Calculated properties

compound, space group, functional, remark, heat of formation [eV atom⁻¹]
MnFe2Ni3, "P4/mmm, no. 123", HSE06, doubtful, -0.25
Tl2MgGeS4, "I-42m, no. 121", SCAN+rVV10, -, -0.79